First-principles data

HgBeSe2 in Pna21 | r2SCAN meta-GGA | electron density of states mass: 0.16 m_e | effective density of conduction states at 300 K: 1.6e+18 per cm³ | distance to the next conduction band: 0.50 eV | hole mass: 0.89 m_e | hole density of states mass: 1.2 m_e | effective density of valence states at 300 K: 3.2e+19 per cm³
La2SI2 in R-3m | r2SCAN+rVV10 | states at the Fermi level per eV per atom of its element (La 5d): 0.52 | states at the Fermi level per eV per atom of its element (La 4f): 0.11 | states at the Fermi level per eV per atom of its element (S 3p): 0.018 | states at the Fermi level per eV per atom of its element (I 5p): 0.027
MnTi4Se8 in R-3m | r2SCAN meta-GGA | calculated band gap: 0.00 eV
TiFe2Rh in F-43m | r2SCAN meta-GGA | formation energy: -0.35 eV per atom